First-principles data

compound & space group & method & V/N [Å³ per atom] \\
\hline
ZrPtSb & Pnma, #62 & DFT (r2SCAN) & 20.1 \\